Compound & Symmetry & Case & Theory & Remark & Result \\
\hline
Nb3GaC & Cmcm & - & r2SCAN+rVV10+SOC & - & average DOS within approximately ±0.4 eV of the Fermi level 0.416 states/eV per atom \\
Au5Ag4 & I4/mmm & - & r2SCAN+SOC & - & average DOS within approximately ±0.4 eV of the Fermi level 0.271 states/eV per atom \\
NbMoS2Se2 & Pm & neutral vacancy on the S sublattice (site 1 of 4), calculated in a cell of 24 atoms & GFN1-xTB (tight binding) & doubtful: it relaxed to a cell whose proportions differ from the given one's by over 8% & average DOS within approximately ±0.4 eV of the Fermi level 0.666 states/eV per atom \\
ordered Ta0.5Nb0.5VO3 & R3 & - & PBEsol & - & average DOS within approximately ±0.4 eV of the Fermi level 0.431 states/eV per atom; spin polarization near the Fermi level -3.85 %; maximum site-projected spin moment 1.470 μB \\
Mg2Y3Sc & P4/mmm & neutral antisite Sc on the Mg sublattice, calculated in a cell of 54 atoms & HSEsol & - & average DOS within approximately ±0.4 eV of the Fermi level 0.976 states/eV per atom \\
YSi2 & P6/mmm & Na substituting for Si, doped with 4.17% sodium & BEEF-vdW & - & average DOS within approximately ±0.4 eV of the Fermi level 0.473 states/eV per atom \\
LaAgIn5 & P4/mmm & - & vdW-DF-cx & - & average DOS within approximately ±0.4 eV of the Fermi level 0.454 states/eV per atom \\
BaIr2BAs & I4mm & - & r2SCAN-L & - & average DOS within approximately ±0.4 eV of the Fermi level 0.349 states/eV per atom \\
VSiC2 & P3m1 & - & HSE06 & - & average DOS within approximately ±0.4 eV of the Fermi level 0.213 states/eV per atom \\
Nb2CP & P63/mmc & As substituting for P, 25% As & r²SCAN & - & average DOS within approximately ±0.4 eV of the Fermi level 0.335 states/eV per atom \\
TaNb2WS8 & Imm2 & neutral W-on-Nb antisite, 24-atom cell & optB88-vdW & doubtful: the cells may differ in a second way, such as a distortion that only some of them made, so their differences needn't come from the stated change & average DOS within approximately ±0.4 eV of the Fermi level 0.511 states/eV per atom \\
CaCu2Zn9 & P6/mmm & Al substituting for Zn (8-fold site), 1/27 substitution & r²SCAN & - & average DOS within approximately ±0.4 eV of the Fermi level 0.228 states/eV per atom \\